Ti₃Nb₂Mn₅ (C2/m) / r²SCAN (remark: the magnetic order is undecided) / largest atomic moment: 2.82 μB / magnetisation: 0.29 T / size of the spin polarisation at Fermi level: 1 %
ZrSbAs (Pnnm) / r2SCAN+rVV10 / formation energy: -0.79 eV/atom
BaWSe4 (Pnma) / r2SCAN+rVV10 / formation energy: -0.99 eV/atom
YFeC (Pnma) / r²SCAN (remark: the magnetic order is undecided) / magnetic moment: 0.00 μB/atom
Ti2GaGe2 (P4/mbm) / r²SCAN / volume: 16.1 Å³/atom
Sc₃TiO₂N₂ (P4/mmm), no spin / r²SCAN / bulk modulus: 219 GPa
CuAl₃O₆ (Pna2₁) / r²SCAN / volume: 9.3 Å³/atom
cupric oxide (CuO) (P4₂/m) / r2SCAN+U, by a search for non-collinear orders / net moment with spins free to turn: 0.00 μB per formula unit